Calculated properties

r²SCAN ΔSCF on r²SCAN+rVV10 geometries predicts that a C atom (bonded to 2 N, and to 3 Ru of the surface) of intact adsorbed 1,3-dimethylimidazol-2-ylidene on bare Ru(0001) (coverage 0.99 per nm²) (remark: its lab check passed, but had no case like this) has a core-level C 1s binding energy (from the Fermi level, calibrated to one measured line) of 285.23 eV. PBEsol ΔSCF on r²SCAN+rVV10 geometries gives a C atom (in C6H16HfN2; bonded to 2 H, N and C; one of 2 alike) of the adsorbed product of the step O-H* + O-Hf(NEtMe)3* → (O)2Hf(NEtMe)2* + HNEtMe (earlier: Hf(NEtMe)4 binds at O-H and loses NEtMe as HNEtMe) on α-cristobalite SiO2(101) with 4.9 single silanols per nm² (coverage 0.61 per nm²) (remark: its lab check passed, but had no case like this; the product may have lower forms) a core-level C 1s binding energy (from the vacuum level of the adsorbate-free surface, calibrated to one measured line) of 291.16 eV. HSE06 ΔSCF on r²SCAN+rVV10 geometries gives a C atom (in C2H5; bonded to 2 H and C, and to Al of the surface) of reacted ZnEt2 (split into C2H5Zn (on O) and C2H5 (on Al)) on amorphous Al₂O₃ with 7.2 OH groups/nm² (coverage 0.45 per nm²) (remark: its lab check passed, but had no case like this; one small patch, and a learned potential made the glass; the surface is metastable, as it has a lower form; other products may be lower) a core-level C 1s binding energy (from the vacuum level of the adsorbate-free surface, calibrated to one measured line) of 288.10 eV. r²SCAN ΔSCF on r²SCAN+rVV10 geometries gives a C atom (bonded to H and 2 C; one of 5 alike) of intact adsorbed aniline on bare GaN(10-10) (coverage 1.01 per nm²) (remark: its lab check passed, but had no case like this) a core-level C 1s binding energy (from the vacuum level of the adsorbate-free surface, calibrated to one measured line) of 290.22 eV.